First-principles data

With hybrid DFT (HSE06), we obtain for a (11-20) thin film of Rb2K2BeAs2 (about 8 Å thick, orientation given in the ordered crystal's axes, with zinc in place of the outermost beryllium) a calculated minimum direct band gap of 0.767 eV.
Calculations on Sr3Zn3SiGe2 in R32, rhombohedral with PET-OMat-S (machine-learned potential) yield a shear sound speed (polycrystalline) of 2.669 km/s and a Θ_D (elastic) of 300.4 K.
With DFT-PBEsol, we obtain for a V8Ir(110) slab in I4/mmm, tetragonal (12.6 Å slab) a surface formation energy of 3.09 J/m².
With HSE06+D3(BJ), we obtain for NbMoWSe6 in Cm, monoclinic a DOS near E_F (about ±0.4 eV) of 0.275 states/eV per atom.